First-principles data

With r2SCAN+rVV10 on rescaled r2SCAN geometries, we obtain for B at a vacancy trap on the Al sublattice of TiAl (titanium aluminide) (P4/mmm) (B coordination: 8 Ti + 4 Al) (remark: not checked against measurements; run without spin, though r2SCAN would give the crystal moments) a binding energy of interstitial B to the vacancy (positive if they attract, without zero-point energy) of 1.46 eV and a binding energy of interstitial B to the vacancy (positive if they attract, with zero-point energy from r2SCAN) of 1.55 eV.
Calculations on B at a vacancy trap on the Al sublattice of Ni3Al (trinickel aluminide) (Pm-3m) (B adjacent to 8 Ni) with PBEsol on rescaled r2SCAN geometries (remark: not checked against measurements; run without spin, though r2SCAN would give the crystal moments) yield a binding energy of interstitial B to the vacancy (positive if they attract, without zero-point energy) of 0.62 eV and a binding energy of interstitial B to the vacancy (positive if they attract, with zero-point energy from r2SCAN) of 0.70 eV.